Computed values

At the r2SCAN level, HgBe3Te4 in I-42m shows a net magnetization of 0.00 μB/atom.
At the r2SCAN+rVV10 level, Cs3Pt2Ge2Br in Pmmn shows an E_f of -0.81 eV per atom.
According to r2SCAN, ThBeSi3 in I4mm has an E_f of -0.17 eV per atom.
According to r2SCAN, AuCrGeS4 in P2/m has an electron effective mass for density of states calculations of 1.13 mₑ, a minimum directional electron effective mass of 0.65 mₑ, an electron effective mass in the heaviest direction of 1.31 mₑ, an interband spacing to the next-higher band at the electron band edge of 0.44 eV, a valence-band DOS effective mass of 0.88 mₑ and a hole effective mass in the lightest direction of 0.37 mₑ.
According to r2SCAN, K2NaSi3B2O10Cl in P1 has a V/N of 13.6 Å^3/atom.
At the r2SCAN+rVV10 level, Cu3Te2Se in Pmm2 shows a width of the transparency window above the lowest plasmon of 0.00 eV, a hyperbolic bandwidth of 1.16 eV, a chroma in the L*a*b* color space of 11, a L* of 67, an a* value of 4 and a CIELAB b* of 10.
According to r2SCAN+rVV10, CsBaI3 in P4/nmm has a lowest optical phonon frequency of 25 1/cm and a maximum vibrational wavenumber of 112 1/cm.
At the r2SCAN+rVV10 level, LuZnSi in P-6m2 shows a hyperbolic bandwidth of 0.00 eV, a chroma in the L*a*b* color space of 10, a L* of 76, an a* value of -3, a CIELAB b* of 10 and a smallest principal plasma frequency ħω_p of 4.42 eV.